Computed values

DFT-r2SCAN gives ML GeS (structure type: SnS) (at +4% strain along the armchair axis with the other axis held, in a form with the cell's two metals shifted opposite ways, on the polar form's lattice) (remark: not checked against measurements) an energy relative to the polar form of 248.07 meV per 4-atom cell.